Calculated properties

SevenNet-0 (machine-learned potential) gives Ta6Cr5Mn (Immm) (remark: without LO-TO splitting) a top optical phonon of 208 cm⁻¹.
SevenNet-l3i5 (machine-learned potential) predicts that MgLaNi2As2 (P-3m1) (remark: without LO-TO splitting) has a top optical phonon of 248 cm⁻¹.